PBE+D3(BJ) predicts that Hg substituting for Ga in a sheet of GaSe (under -1% of biaxial strain in its plane, 5.56% Hg) has a total magnetic moment per cell of 0.979 μ_B and a maximum atom-resolved spin moment of 0.085 μ_B.
PBEsol predicts that Al substituting for Cd in CdZn5STe5 (P3m1) (1 in 4) (remark: doubtful: the moment doesn't fit the electron count, so bands are partly filled on this k-mesh) has a total magnetic moment per cell of 0.554 μ_B and a maximum atom-resolved spin moment of 0.026 μ_B.
vdW-DF gives a neutral K vacancy in KMgAs (P4/nmm) (24-atom cell) (remark: doubtful) a total magnetic moment per cell of 0.466 μ_B and a maximum atom-resolved spin moment of 0.062 μ_B.
PBE+D3(BJ) gives Br substituting for S (site 1 of 4) in Hf3ZrS8 (C2/m) (6.25% Br) (remark: doubtful) a total magnetic moment per cell of 0.275 μ_B and a maximum atom-resolved spin moment of 0.038 μ_B.
PBE predicts that a Fe dopant on a Co site in B20 cobalt monogermanide (P2_13) (1 of 16 replaced) (remark: doubtful: the moment doesn't fit the electron count, so bands are partly filled on this k-mesh) has a total magnetic moment per cell of 1.96 μ_B and a maximum atom-resolved spin moment of 1.127 μ_B.
r²SCAN gives a neutral Li interstitial in sodium manganese dioxide (P-1) (24 atoms/cell) a total magnetic moment per cell of 0.924 μ_B and a maximum atom-resolved spin moment of 4.112 μ_B.
PBE gives a neutral Li interstitial in K2BrCl (P4/mmm) (32-atom cell) (remark: doubtful: the moment doesn't fit the electron count, so bands are partly filled on this k-mesh) a total magnetic moment per cell of 0.659 μ_B and a maximum atom-resolved spin moment of 0.004 μ_B.
r²SCAN predicts that a Ge dopant on a Sb site in In3P2Sb (P3m1) (1 of 4 replaced) (remark: doubtful: the moment doesn't fit the electron count, so bands are partly filled on this k-mesh) has a total magnetic moment per cell of 0.555 μ_B and a maximum atom-resolved spin moment of 0.086 μ_B.
r²SCAN gives a neutral vacant Si site in willemite-II silicon nitride (I-43d) (28 atoms/cell) a total magnetic moment per cell of 4 μ_B and a maximum atom-resolved spin moment of 0.510 μ_B.
r²SCANh gives Cu substituting for Zn (site 3 of 4) in MgZn2O3 (P3m1) (8.33% Cu) (remark: doubtful) a total magnetic moment per cell of 1 μ_B and a maximum atom-resolved spin moment of 0.649 μ_B.
PBE+U gives a neutral Cu interstitial in GaF3 (R-3c) (32-atom cell) (remark: doubtful) a total magnetic moment per cell of 0.073 μ_B and a maximum atom-resolved spin moment of 0.004 μ_B.
rev-vdW-DF2 predicts that a Cu dopant on a Mg site (site 1 of 2) in Mg2CdSnO4 (magnesium cadmium tin oxide) (Pm) (1 of 8 replaced) (remark: doubtful) has a total magnetic moment per cell of 0.455 μ_B and a maximum atom-resolved spin moment of 0.208 μ_B.
PBE predicts that the neutral Br self-interstitial in K3Cl2Br (P-6m2) (24 atoms/cell) (remark: doubtful) has a total magnetic moment per cell of 0.333 μ_B and a maximum atom-resolved spin moment of 0.104 μ_B.
PBEsol+D3(BJ) gives F substituting for O (site 1 of 2) in Mg2SiO4 (P-3m1) (1 in 24) a total magnetic moment per cell of 1 μ_B and a maximum atom-resolved spin moment of 0.292 μ_B.
LDA predicts that a Cd dopant on a Ga site in Ga3Nb3N8 (gallium niobium nitride) (P-6) (1 of 6 replaced) (remark: doubtful) has a total magnetic moment per cell of 0.333 μ_B and a maximum atom-resolved spin moment of 0.162 μ_B.
optB88-vdW gives a Pb dopant on a Ga site (site 1 of 2) in InGa4AlP6 (indium gallium aluminum phosphide) (R3) (1 of 8 replaced) (remark: doubtful) a total magnetic moment per cell of 0.250 μ_B and a maximum atom-resolved spin moment of 0.027 μ_B.
PBEsol gives a P dopant on an O site in BiSc2O4Cl (P4/mmm) (6.25% P doping) a total magnetic moment per cell of 1 μ_B and a maximum atom-resolved spin moment of 0.263 μ_B.
PBE predicts that the neutral N self-interstitial in InGa3Al2N6 (indium gallium aluminum nitride) (P3m1) (36 atoms/cell) has a total magnetic moment per cell of 1 μ_B and a maximum atom-resolved spin moment of 0.409 μ_B.
LDA gives Zn substituting for Al in ScAlO3 (R32) (1 in 8) a total magnetic moment per cell of 1 μ_B and a maximum atom-resolved spin moment of 0.129 μ_B.
PBEsol gives a neutral vacant In site in ordered InSb0.75P0.25 (P-43m) (32 atoms/cell) (remark: doubtful) a total magnetic moment per cell of 0.003 μ_B and a maximum atom-resolved spin moment of 0.000 μ_B.
PBEsol gives a neutral Al vacancy (site 1 of 3) in Al6P5N (P31m) (36-atom cell) (remark: doubtful: the moment doesn't fit the electron count, so bands are partly filled on this k-mesh) a total magnetic moment per cell of 0.723 μ_B and a maximum atom-resolved spin moment of 0.087 μ_B.
PBE+D4 gives a neutral H vacancy (site 3 of 3) in LiCH3S3 (Pna21) (64-atom cell) a total magnetic moment per cell of 1.005 μ_B and a maximum atom-resolved spin moment of 0.249 μ_B.
LDA+U gives Na substituting for K in KCrS2 (R-3m) (1 in 7) a total magnetic moment per cell of 21 μ_B and a maximum atom-resolved spin moment of 3.187 μ_B.
r²SCAN predicts that a N dopant on an O site (6-fold site) in barium zirconate (I4/mcm) (8.33% N doping) has a total magnetic moment per cell of 1.001 μ_B.